Computed values

At the r²SCAN+rVV10 on r²SCAN geometries level, one impact of a neutral 25 eV Ar atom on β-Si3N4 (0001) with 6.0 NH2 and 6.0 NH per square nanometre, in which 6.0 NH2 per square nanometre have been exchanged for F (incident along the normal, on a line that passes 0.14 Å from H 0.7 Å above the top and 0.53 Å from N 0.2 Å below the top, slab at 0 K, at the moment of the greatest force on the projectile) (remark: not checked against measurements; one trajectory, not a mean) shows a relative potential energy (reference: substrate at rest, projectile far from the surface) of 11.43 eV.
According to r²SCAN, one impact of a neutral 35 eV Ar atom on initially bare Si(100), with buckled dimers (p(2×2)), after adding 10.2 Cl per nm² (incident along the normal, aimed at a point 0.1 Å from the highest Si atom, on a line that passes 1.85 Å from Cl 1.0 Å above the top and 0.10 Å from Si at the top, slab at 0 K, at the moment of the greatest force on the projectile) (remark: not checked against measurements; one trajectory, not a mean) has a relative potential energy (reference: substrate at rest, projectile far from the surface) of 20.65 eV.